Calculated properties

Zn2NCl in P3m1; PET-OMAD-S+D3(BJ) (machine-learned potential) (remark: without LO-TO splitting); top zone-centre optical mode 606 cm⁻¹
Ga2In3As3Sb2 in R3m; PBE (remark: without LO-TO splitting); top zone-centre optical mode 238 cm⁻¹
NiRu3 in Pmmm; PET-OMat-S (machine-learned potential) (remark: without LO-TO splitting); top zone-centre optical mode 225 cm⁻¹
CoAg in P-6m2; EAM (force field) (remark: without LO-TO splitting); top zone-centre optical mode 237 cm⁻¹
RuMgN2 in R3m; PBE (remark: without LO-TO splitting); top zone-centre optical mode 716 cm⁻¹
Zn3Cd2S4Se in R3m; PET-MAD-S 1.6 (machine-learned potential) (remark: without LO-TO splitting); top zone-centre optical mode 338 cm⁻¹
Sn2Si3C2Ge3 in R3m; LDA (remark: without LO-TO splitting); top zone-centre optical mode 722 cm⁻¹
Ag2Na3F5 in Immm; SevenNet-0 (machine-learned potential) (remark: without LO-TO splitting); top zone-centre optical mode 266 cm⁻¹
HfSiC2 in R3m; PBE (remark: without LO-TO splitting); top zone-centre optical mode 766 cm⁻¹
Ag2ZnSiSe4 in I-4; MACE-MPA-0 (machine-learned potential) (remark: without LO-TO splitting); top zone-centre optical mode 360 cm⁻¹
BiSbSTe2 in C2/m; PET-OMAD-S+D3(BJ) (machine-learned potential) (remark: without LO-TO splitting); top zone-centre optical mode 226 cm⁻¹
AlScO3 in R3c; PBEsol (remark: without LO-TO splitting); top zone-centre optical mode 698 cm⁻¹
Cu2Ru4Ta3Ti3 in P-3m1; PET-OMAD-S (machine-learned potential) (remark: without LO-TO splitting); top zone-centre optical mode 238 cm⁻¹
Zr2HfN3 in I4/mmm; PET-OMat-S (machine-learned potential) (remark: without LO-TO splitting); top zone-centre optical mode 487 cm⁻¹
Hg2Zn2S3Se in P3m1; PET-MAD-S 1.6 (machine-learned potential) (remark: without LO-TO splitting); top zone-centre optical mode 315 cm⁻¹
ordered Hf0.5Ti0.5Si2 in Amm2; SevenNet-l3i5 (machine-learned potential) (remark: without LO-TO splitting); top zone-centre optical mode 398 cm⁻¹
MnFeCo2 in P4mm; MEAM (force field) (remark: without LO-TO splitting); top zone-centre optical mode 257 cm⁻¹
Ni2Cu2Al3 in C2/m; MACE-MPA-0 (machine-learned potential) (remark: without LO-TO splitting); top zone-centre optical mode 374 cm⁻¹
ZnAgScPr in P4mm; SevenNet-0 (machine-learned potential) (remark: without LO-TO splitting); top zone-centre optical mode 147 cm⁻¹
TaPb2YO6 in Amm2; PBE (remark: without LO-TO splitting); top zone-centre optical mode 768 cm⁻¹
InGaSe2 in P63mc; PBE+D3(BJ) (remark: without LO-TO splitting); top zone-centre optical mode 264 cm⁻¹
HfTi4N5 in I4/m; PET-OMat-S (machine-learned potential) (remark: without LO-TO splitting); top zone-centre optical mode 598 cm⁻¹
Zn2HgCd2S5 in R3m; Stillinger-Weber (force field) (remark: without LO-TO splitting); top zone-centre optical mode 447 cm⁻¹
ordered Sb2Se1.5Te1.5 in C2/m; SevenNet-0 (machine-learned potential) (remark: without LO-TO splitting); top zone-centre optical mode 168 cm⁻¹